{"compound": "Cu2AuFrS2", "space_group": "C2/m", "method": "BEEF-vdW", "energy of formation [eV per atom]": -0.59}